According to r²SCAN+D3(BJ), a W-for-Mg substitution (W_Mg) in Mg3N2 (magnesium nitride) (Ia-3) (substituted fraction x = 1/24) has a substitution energy E_sub of 4.76 eV.
According to HSE06 hybrid DFT, the RbLiRuF6 (11-20) surface (P312) (5.3 Å slab) (remark: doubtful: the run may have ended in a false, metastable or unconverged electronic or spin state) has a largest on-site spin moment of 1.102 μ_B.
According to DFT (PBEsol), a Hg-for-In substitution (Hg_In) in InAl6Sb7 (R3m) (substituted fraction x = 1/4) (remark: doubtful: the moment doesn't fit the electron count, so bands are partly filled on this k-mesh) has a cell spin magnetic moment of 0.555 μ_B and a largest on-site spin moment of 0.065 μ_B.
At the MVS level, a film with its surfaces parallel to the (001) planes of ordered Sc0.6Ga0.4N (~8 Å thick ({110} of the parent cubic lattice)) shows a calculated minimum vertical band gap of 0.300 eV.
According to r2SCAN meta-GGA, MgTi2Pt2 (P4/mbm) has a density of electronic states g(E) within roughly 0.4 eV on either side of the Fermi level of 0.630 states/eV per atom.
According to M06-2X, a neutral Si antisite on the Ge site (Si_Ge) (site 1 of 7) in SnGe7Si4 (Pm) (24 atoms/cell) has a calculated max. energy gap near EF of 2.793 eV and a calculated electronic gap between occupied and empty levels of 2.793 eV.
According to PET-MAD-S 1.6 (machine-learned potential), P substituting for As in Sc10Sb3As3 (P-62m) (1 in 6) has a substitution energy E_sub of -0.01 eV.
According to r2SCAN meta-GGA, Ta5Re6Si (Cmmm) has a density of electronic states g(E) within roughly 0.4 eV on either side of the Fermi level of 0.404 states/eV per atom.